With transition-state theory on r²SCAN+rVV10, we obtain for a single W adatom on Mo(110) with Ga in a quarter of its top layer (remark: not checked against measurements; the added element's arrangement is assumed; the prefactor is assumed, and may be tenfold off) an exchange frequency per pathway with a surface atom at 25 °C of 6.4e-07 s⁻¹, an exchange frequency per pathway with a surface atom at 100 °C of 0.0032 s⁻¹, an exchange frequency per pathway with a surface atom at 250 °C of 51 s⁻¹ and an exchange frequency per pathway with a surface atom at 400 °C of 11000 s⁻¹.
With r²SCAN+rVV10, we obtain for a freestanding Hf0.5Zr0.5O2 membrane with (110) faces and 8 cation layers, derived from the monoclinic P21/c polymorph (alternating Hf/Zr planes, 3 extra O in peroxide form per face per 38 Å² cell) (remark: not checked against measurements) an interlayer spacing between cation layers 7 and 8 (numbered from the surface with the higher vacuum level) of 1.380 angstrom.
Calculations on an ordered monolayer of the carboxylic acid C12H25NO2 (R-COOH → RCOO* + H*, R = 11-aminoundecyl, H* on a surface anion) on clean (-111) surface of monoclinic ZrO2 with rev-vdW-DF2 (remark: this kind of calculation missed its lab check) yield an energetically most favourable coverage on a per-molecule basis, of 2.25 and 4.51 of 2.25 molecules/nm².
With HSE06 on r²SCAN geometries, we obtain for SiGe (F-43m) with Se on 3.12% of the Si sites (7.3×10²⁰ cm⁻³) (ordered alloy, periodic array of neutral dopants, at the undoped r2SCAN lattice, site symmetry -43m, no spin-orbit coupling) (remark: not checked against measurements; its carriers are neither clearly free nor bound) a theoretical doped-supercell band gap (filled to empty bands, sampled k-points) of 0.161 eV.
Calculations on dissolved Sc in tantalum(III) nitride (space group P-6m2) (chemical-potential range limited by precipitation of the pure elements or by vacancies forming spontaneously, without other compounds as competing phases) with r2SCAN (remark: this method missed its lab check) yield an equilibrium activation energy Q for diffusion via Ta vacancies in the Ta-rich limit, measured from its lowest-energy site of 6.96 eV and an equilibrium activation energy for diffusion by the Ta vacancy mechanism, relative to its most stable site (N-rich limit) of 4.30 eV.
With r2SCAN, we obtain for an O atom (bonded to 2 In and 1 Ga at 1.85 to 2.20 Å) in amorphous In-Ga oxide (In:Ga = 1:2) (defect-free, quenched sample 7) (remark: such values missed their lab check; a learned potential made the glass) a C_Q(¹⁷O) of 4.66 MHz and an electric-field-gradient (EFG) asymmetry η of 0.22.
Calculations on an In atom (bonded to 5 O; 3.82 Å from the defect) at an O vacancy holding two H (charge +2; as one H on metal and a hydroxyl; the missing O was bonded to 2 In and 2 Zn; nearest metals In at 1.9 Å, Zn at 2.1 Å, Zn at 2.2 Å, In at 2.6 Å and Zn at 3.7 Å) in amorphous In-Ga-Zn oxide (In:Ga:Zn = 5:1:3) with HSE06 on r²SCAN geometries (remark: such values missed their lab check, which had only other elements; a learned potential made the glass) yield a nuclear quadrupole interaction constant C_Q(¹¹⁵In) of 258 MHz.
Calculations on gaseous AlH2(iBu) (name: dihydrido(isobutyl)aluminium) with binary-encounter-Bethe (BEB) theory on G0W0 levels//ωB97X-D3(BJ) (remark: not checked against measurements) yield a Maxwellian-averaged ionization rate coefficient at an electron temperature of 2 eV of 3.5e-16 m³/s, a Maxwellian-averaged ionization rate coefficient at an electron temperature of 3 eV of 3.2e-15 m³/s, a Maxwellian-averaged ionization rate coefficient at an electron temperature of 5 eV of 2.2e-14 m³/s and a Maxwellian-averaged ionization rate coefficient at an electron temperature of 10 eV of 1.2e-13 m³/s.
Calculations on the W_Al defect in aluminium nitride (charge +2, spin 1/2, about Cs symmetry, nucleus: Al with 4 N at 1.85 to 1.99 Å, 3.05 Å from the atom with the most spin, mean of 2 alike) with HSE06 (remark: the isotropic part lacks core polarization) yield an isotropic ²⁷Al HFCC of 7.60 MHz and a ²⁷Al dipolar hyperfine coupling b (A∥ = a_iso + 2b) of 0.68 MHz.
With LC-ωPBE-D3(BJ)/SMD//B3LYP-D4, we obtain for Si-Si bond cleavage in SiH2(SiH3)-SiH3 (a cluster model of silicon) by HF in aqueous solution (associative pathway, 2 additional explicit waters, etchant concentration 1 mol/L) (remark: this method missed its lab check) a Gibbs free energy barrier at 25 °C (largest rise from the reactants or any preceding minimum) of 130.9 kJ mol⁻¹ and a log10 of the Eyring rate constant per bond (s⁻¹) at 25 °C and 1 M etchant of -10.1.
With r²SCAN with HSE06 band edges, we obtain for Te on P's site in Ga3AlP4 (space group P-43m) (an ordered alloy, with the pure elements as reservoirs) (remark: not checked against measurements) a formation energy with the Fermi level at midgap of 0.88 eV and a thermodynamically stable charge state at EF = E_VBM + Eg/2 of 1 e.
Calculations on an excess Ga atom in non-crystalline Ru80P20 (optimized from starting points in the largest free-volume pockets, avg. over sites) with PBEsol on r²SCAN geometries (remark: the same calculation in r2SCAN missed its lab check; a learned potential made the glass; single hops understate the barrier to diffusion) yield a minimum migration energy for one hop of 1.11 eV.
With r2SCAN, we obtain for a Zn atom (neighbours O at 1.84, 1.84 and 1.89 Å; nearest metal Zn at 2.90 Å; 2.14 Å from the defect) at an O vacancy (charge +2; the missing O was bonded to 2 In and 2 Zn; nearest metals Zn at 2.1 Å, Zn at 2.5 Å, In at 2.5 Å, Zn at 2.9 Å and In at 2.9 Å) in amorphous In-Zn oxide (In:Zn = 1:3) (remark: such values missed their lab check; a learned potential made the glass; includes a lasting rearrangement of the glass) a zinc-67 quadrupolar coupling C_Q of 61.6 MHz and an electric-field-gradient (EFG) asymmetry η of 0.16.
With r2SCAN, we obtain for the S_As–Be_Ga center in CuAu-type In0.5Ga0.5As (q = 0, mostly random alloy modeled by alternating In/Ga (001) layers) a Ga Bader charge averaged over 2 atoms located 4.3 Å from the center of the defect of 0.68 e and an As Bader charge averaged over 2 atoms located 5.4 Å from the center of the defect of -0.69 e.
Calculations on the V_As–Be_Al center in aluminium arsenide (most favourable atomic arrangement for each defect charge) with r2SCAN (remark: not checked against measurements) yield a V_rel (q = -1, EF = VBM) of -25.0 Å3, a relaxation volume at charge -1, Fermi level at the bottom of the conduction band of -21.8 Å3, a minimum dE_f/dε over defect orientations for biaxial tensile strain in the (001) plane, q = -1, EF at the VBM of 78 meV/%, a (dE_f/dε_∥)_max over orientations, (001) biaxial strain, tension positive, q = -1, EF = E_VBM of 147 meV/%, a strain derivative of the defect formation energy for uniaxial stress along [110] (tensile strain positive), charge state -1, EF at the VBM, minimum over defect orientations of 21 meV/% and an upper limit over orientations of the formation energy vs. tensile strain slope, uniaxial stress along [110], charge -1, Fermi energy at the valence band edge of 123 meV/%.
Calculations on an Al atom (bonded to 3 O at 1.73 to 1.78 Å and 1 N at 1.84 Å; bonded to the added N; 3.0 Å into the amorphous Al2O3 from the electrode's outer plane) at N on O's site (1.2 Å outside the electrode's outer plane) in a stack of amorphous Al2O3 sandwiched between W(110) electrodes with 6.2 additional O atoms/nm² with r²SCAN ΔSCF (remark: atoms' shifts narrowly missed their lab check; one small model of the interface; the stack has a lower, rebuilt form; the frozen core made Al's shifts 12% off in test molecules) yield a XPS binding-energy shift of Al 2p from the same atom's defect-free value of -0.67 eV.
Calculations on the Si–H bond of Si(GeH3)3–H, a SiGe cluster model, cleaved by F⁻ with NH4⁺ in water (3 extra explicit H2O, [preassociated etchant] = 1 M, associative mechanism) with ωB97M-V/C-PCM//B3LYP-D4 (remark: this method missed its lab check) yield a G(reactant complex) − G(separated reactants) at 25 °C of 44.7 kJ mol⁻¹, a relative Gibbs energy of TS1 (Si-F formation, 25 °C, separated reactants taken as zero) of 76.0 kJ mol⁻¹, a G(adduct intermediate) − G(separated reactants) at 25 °C of 53.4 kJ mol⁻¹, a relative Gibbs energy of TS2 (Si-H cleavage and H transfer, 25 °C, separated reactants = 0) of 107.9 kJ mol⁻¹ and a Gibbs free energy of the product complex relative to the separated reactants at 25 °C of -8.7 kJ mol⁻¹.
With r2SCAN, we obtain for an O atom (bonded to 2 Ga and 1 Zn; 2.82 Å from the defect) at an O vacancy holding one H (charge -1; as H on metal; the missing O was bonded to 2 Ga and 1 Zn; nearest metals Ga at 1.2 Å, Ga at 1.7 Å, Zn at 2.7 Å, Ga at 3.5 Å and Zn at 3.6 Å) in a-GaZnO (Ga:Zn = 1:1) (remark: not checked against measurements; a learned potential made the glass; metals trap two of the electrons; without the cell's charged background, about 0.2 eV higher per unit of positive charge; with the core hole its sign may differ) an initial-state O 1s binding energy relative to the average for oxygen in the defect-free film of 0.50 eV and an initial-state contribution to the O 1s binding energy shift, referenced to the same atom with no defect present of 0.30 eV.
With ωB97M-V/SMD//B3LYP-D4 with no outer waters, we obtain for aqueous [Hf(C6H10NO4)(OH)(H2O)2] (distorted capped trigonal prismatic, singlet, ligand bound by 2 alcohol O, 1 amine N and 1 carboxyl O; ligand, in any protonation state: bicinate) a largest Hf–water Wiberg bond order of 0.33.
With rev-vdW-DF2, we obtain for Sc substituting for one Ni atom at a depth of 0.3 Å in Ni/Si-terminated NiSi(111) (cell edges b₀ < a₀ < c₀, Sc sits off the site in the optimized structure) (remark: this method missed its lab check on pure metals; a host atom moved far off its site) a Sc_Ni defect formation energy (μ_Sc from solid Sc, μ_Ni from ferromagnetic bulk Ni) of -0.18 eV.
Calculations on the reaction Ni(CH2CHCH2)(Cp)* → Ni(CH2CHCH)(Cp)* + H* on Al/Ni-terminated NiAl(110) precovered with 5.3 CH3 per nm² (0.94 nm² cell) with optB88-vdW//rev-vdW-DF2 (remark: the same calculation in rev-vdW-DF2 missed its lab check on clean surfaces' barriers) yield a reaction barrier measured from the adsorbed reactant of 1.24 eV, an Ea,app (from the gas-phase reactant) of 0.39 eV and a ΔΔE_TS (covered − clean, each vs. gas phase) of 0.02 eV.
Calculations on molybdenum-doped α-Ga2O3 (R-3c), 3.12% Ga-site substitution, 1.3×10²¹ cm⁻³ (neutral dopants in a periodic supercell, undoped r2SCAN lattice parameters, without SOC) with TASK on r²SCAN geometries (remark: not checked against measurements) yield a VBM shift upon doping, with host-core alignment of -0.033 eV, a Bloch character retained by the valence band edge of 96 %, a Mo contribution to the valence band maximum of 0.1 %, a VBM spin splitting (minority − majority) of 0.008 eV, a CBM energy of the doped crystal relative to the pristine CBM, after alignment at the host cores of 0.097 eV and a conduction-band-edge spectral weight after doping of 97 %.
Calculations on [Pt(C2H3O2)(OH)3(H2O)2] (solvent: water) (octahedral, singlet, ligand bound by 1 carboxyl O; ligand, in any protonation state: acetate) with ωB97M-V/SMD//B3LYP-D4 with no outer waters yield a WBI of the Pt–O bond to the ligand's carboxyl group of 0.34, a WBI_min(Pt–OH) of 0.55, a maximum Pt–OH Wiberg bond index of 0.61, a smallest WBI between Pt and a coordinated water molecule of 0.27 and a largest Pt–water Wiberg bond order of 0.30.
With DD-PBE0 on HSE06 geometries, we obtain for Ti on Hf's site next to interstitial H in HfO2 (space group Pca21) (charge +2, spin 1/2, about C1 symmetry, nucleus: Ti with 7 O at 1.89 to 2.43 Å and 1 H at 2.33 Å, part of the defect, 2.07 Å from the atom with the most spin) (remark: transition-metal guests' couplings missed their lab check; the electron may be partly the host's own; the orbital term is left out, and may be large) a ⁴⁷Ti anisotropic hyperfine coupling b (A∥ = a + 2b) of 0.23 MHz.
With r²SCAN ΔSCF, we obtain for the N_P–Cd_Ga center in gallium monophosphide (charge -1, atom: N with 3 Ga at 1.99 Å and 1 Cd at 2.31 Å, part of the defect) (remark: such values missed their lab check; one k-point can split like atoms by about 0.3 eV) a N 1s binding energy minus that of nitrogen substituting for phosphorus in charge state 0 of -0.81 eV, an initial-state N 1s binding-energy shift with respect to the N_P defect with charge 0 of -0.87 eV and a final-state relaxation contribution to the N 1s BE shift (reference: N on the P sublattice at charge 0) of 0.06 eV.
Calculations on the band of the bend of CH bonded to two C and Pt (the 3rd highest in wavenumber of 4 such; one mode per cell) at the reacting site after the step Pt(MeCp)Me3 → C9H15Pt* + H* (Pt(MeCp)Me3 dissociates at a C-H bond of the ring's methyl) on uncovered (111) face of iridium (cell covering 1.0 square nanometres) with PBEsol (remark: such values missed their lab check in r2SCAN+rVV10; the product may have lower forms) yield a harmonic wavenumber of 844 1/cm.
Calculations on an I atom (bonded to Al; one of 3 alike) of gaseous aluminium triiodide (AlI3) (isolated molecule) with all-electron r²SCAN ΔSCF on r²SCAN+rVV10 geometries (remark: its lab check passed, but lacked some of these elements) yield an I 3d5/2 core-electron binding energy shift (ΔCEBE) relative to I bound to H in an isolated HI molecule of -0.92 eV.
With LAK on r²SCAN geometries, we obtain for a Zn atom (bonded to 4 O; to 5 O without the defect; 1.95 Å from the defect) at an O vacancy (charge 0; the missing O was bonded to 1 Ga and 3 Zn; nearest metals Ga at 1.4 Å, Zn at 1.7 Å, Zn at 2.0 Å, Zn at 2.3 Å and Zn at 3.4 Å) in a-GaZnO (Ga:Zn = 1:5) (remark: such values missed their lab check; a learned potential made the glass) a zinc-67 quadrupolar coupling C_Q of -32.0 MHz.
With G0W0@ωB97X-D3(BJ)//ωB97X-D3(BJ), we obtain for gaseous BMe2Et (name: ethyldimethylborane) an electron binding energy of occupied level 1, numbered downward from the highest with degenerate levels taken together of 10.7 eV, an electron binding energy of occupied level 2, numbered downward from the highest with degenerate levels taken together of 11.1 eV, an electron binding energy of occupied level 3, numbered downward from the highest with degenerate levels taken together of 12.4 eV, an electron binding energy of occupied level 4, numbered downward from the highest with degenerate levels taken together of 12.9 eV, an electron binding energy of occupied level 5, numbered downward from the highest with degenerate levels taken together of 13.5 eV and an electron binding energy of occupied level 6, numbered downward from the highest with degenerate levels taken together of 14.1 eV.
With r2SCAN, we obtain for the Mn-N pair (Mn on Ru's site and interstitial N) in elemental ruthenium (space group P6_3/mmc) (separated by 3.35 Å, 3 host atoms adjacent to both, 6 Ru around N, 96-site supercell) (remark: the functionals find different magnetic states) a magnetic moment on the Mn atom of 3.27 μB and a magnetic moment on the N atom of 0.01 μB.
With rev-vdW-DF2, we obtain for Pt(CH3)3Cp adsorbed on Si-terminated PtSi(011) (axes b < a < c) precovered with 5.7 I per nm² (1.58 nm² of surface per periodic cell) a sum of net atomic Bader charges over the adsorbate of -0.03 e, a change in surface work function after adsorption of -0.05 eV and a maximum harmonic vibrational wavenumber of the adsorbate of 3158 1/cm.
Calculations on an O atom (bonded to 3 In and 1 Zn; to 2 In and 2 Zn without the defect; 2.68 Å from the defect) at an O vacancy with one H 2.2 Å away (charge -1; as H on metal; the missing O was bonded to 2 In and 1 Zn; the metals nearest to the vacant site are In at 1.6 Å, In at 1.8 Å, Zn at 2.3 Å, In at 3.2 Å and In at 3.3 Å) in a-InZnO (In:Zn = 1:1) with r2SCAN (remark: such values missed their lab check; a learned potential made the glass; the structure isn't a minimum in HSE06; it may ionize in a larger cell; metals trap two of the electrons, and in HSE06 such forms are almost never as stable as charge +1) yield a C_Q(¹⁷O) of 2.46 MHz and an electric-field-gradient (EFG) asymmetry η of 0.63.